Computed values

Q: What does PBE0@PBE give for MgCd₂ZnTe₄ (Pm, monoclinic)?
A: The computed smallest direct gap is 2.461 eV.

Task: estimate the PBE+D3(BJ) result for Zn₂NCl (R3m, rhombohedral).
Answer: volume 16.5 Å³/atom

Q: What does PBE give for CsAu₃O₂ (P-3m1, trigonal) (-1.5% (10-10) biaxial strain) (remark: without LO-TO splitting)?
A: The highest zone-center phonon frequency is 534 cm-1.

Task: estimate the r²SCAN result for ZnN₄H₈Br₂ (C2/m, monoclinic) (-1% (001) biaxial strain).
Answer: longest distance from Br to its first shell of neighbours 2.529 Å and strain normal to the (001) plane 0.501 %

Task: estimate the HSE06@PBE result for In₂GaAlO₆ (R3, rhombohedral) (-4.5% (0001) biaxial strain).
Answer: computed band gap 4.11 eV

Q: What does r²SCAN+rVV10 give for ScAgI₄ (P2/m, monoclinic)?
A: The volume is 35.1 Å³/atom.

Q: What does SCAN give for LaPd₅ (P6/mmm, hexagonal)?
A: The density of states within about 0.2 eV of the Fermi level is 0.789 states/eV per atom.

Q: What does PBE give for VFeCoZn (P-43m)?
A: The volume is 11.6 Å³/atom.

Task: estimate the PBE result for Au₃Ag₂In₂Sn₂ (Imm2, orthorhombic) (-0.75% (100) biaxial strain).
Answer: volume 23.6 Å³/atom

Q: What does PBE+U give for Cs₂V₂Sb₂O₇ (P-3m1, trigonal)?
A: The formation energy is -2.09 eV/atom.

Task: estimate the PBEsol result for cubic perovskite strontium ferrate(IV) (Pm-3m, cubic) (collinear AFM, moments changing sign from one (110) plane to the next).
Answer: volume 11.1 Å³/atom

Q: What does PBEsol give for an atomically thin sheet of BiScSeTe₂?
A: The ionization energy is 5.40 eV.

Task: estimate the r²SCAN+rVV10 result for rock-salt tantalum(IV) carbide.
Answer: bulk modulus 346 GPa
As measured, it has a bulk modulus of 283 GPa (rock salt, single crystal, from measured single-crystal elastic constants).

Q: What does PBEsol give for magnesium metavanadate (C2/m, monoclinic) (P = 2 GPa)?
A: The hole mass (harmonic mean over directions) is 1.841 m_e.

Q: What does SevenNet-l3i5 (machine-learned potential) give for GaAlN2 (Pmn21) (remark: without LO-TO splitting)?
A: The highest zone-center phonon frequency is 706 cm-1.

Task: estimate the PBE result for Co₉HgTlPb (I4mm, tetragonal).
Answer: volume 13.7 Å³/atom